First-principles data

Crystal, Case, Method, Remark, Result
V_O with added N near the a-Al2O3/a-InGaZn4O7 interface, 1.0 Å into the amorphous InGaZn4O7 from interface 1, HSE06, one site in one model; the glass itself may hold the carrier; includes a wider rearrangement of the stack; this method missed its lab check, Fermi level above the amorphous InGaZn4O7 VBM at which charge states +3 and +2 have equal formation energy 0.94 eV
near-interfacial O_i defect in an a-HfO2/a-InGaZn4O7 stack, "4.3 Å into the amorphous HfO2 from interface 1, bonded to 2 Hf + 1 O at charge +2, bonded to 3 Hf at charge -2", TASK, one site in one model; one charge is only metastable; the glass itself may hold the carrier; not converged with the cell's size; the same calculation in HSE06 missed its lab check, Fermi level above the amorphous InGaZn4O7 VBM at which charge states +2 and +1 have equal formation energy -0.76 eV; Fermi level above the amorphous InGaZn4O7 VBM at which charge states +2 and 0 have equal formation energy -0.20 eV